According to a constant relaxation time in r2SCAN with spin-orbit coupling, Cu3 K3 S7 W2 (P21, #4) (temperature: 300) has a thermopower of the undoped material at 300 K of -58 uV/K.